DFT results

formula	space group	case	method	remark	CBM effective mass [m0]
K₄SbTaO₆	P3	-	PBE	doubtful	1.68
BST 50/50	Pm	+2.4% biaxial strain in the (001) plane	r²SCAN	-	0.70
AlInZn₃O₆	R3m	-	PBE	-	0.23
Zn₃Be₂S₄Se	R3m	+2.4% uniaxial strain along [11-20]	PBEsol	-	0.21